Calculated properties

With PET-MAD-S 1.6 (machine-learned potential), we obtain for zincblende HfN (at 5 GPa) an enthalpy difference with respect to the P63/mmc structure of 344.2 meV/atom.